DFT (PBE) run on Sn2CGe [R3m] finished: N(E) within ~0.2 eV of E_F = 0.188 states/eV per atom, mean magnitude of the group velocity on the Fermi surface = 4.326 10⁵ m/s
PBEsol+D3(BJ) run on Ga2PAs [P3m1], (11-20) facet, film thickness 5.9 Å (remark: doubtful: it includes the strain energy of another functional's geometry) finished: surface energy γ = 1.02 J/m²
DFT (PBEsol) run on NiPd, (110)-oriented film, around 8 Å thick, {100} surface in the parent cubic setting, substitutional Au on the outermost Ni sites finished: N(E) within ~0.2 eV of E_F = 1.376 states/eV per atom, spin polarization near the Fermi level = -58.23 %, largest single-site spin moment (m_max) = 0.820 μ_B
DFT-LDA run on rutile titanium dioxide, indium-on-titanium substitution, doped at 1 in 8, biaxially strained by +1.2% in the (001) plane (remark: doubtful: it includes the strain energy of another functional's geometry) finished: substitution energy E_sub = 6.48 eV
PBE+D3(BJ) run on cobalt(II) selenide [P4/nmm], freestanding sheet, layer number N = 1 finished: mean nearest-neighbor separation = 2.309 Å, distance between the outermost atomic planes = 2.916 Å, lattice parameter a = 3.580 Å
DFT (PBEsol) run on TlSbPBr [R3m], neutral thallium antisite on the antimony site, periodic cell with 28 atoms finished: mean outward NN displacement Δr around the defect = 0.124 Å, displacement d_max of the most displaced host atom = 0.138 Å
PBE+D3(BJ) run on Pt3Se4Te2 [P3m1], niobium-on-platinum substitution (site 2 of 3), 1 out of 12 finished: N(E) within ~0.4 eV of E_F = 0.348 states/eV per atom
rev-vdW-DF2 run on Pt2GeSi [Pmn2_1] (remark: doubtful: it includes the strain energy of another functional's geometry) finished: formation energy = -0.55 eV per atom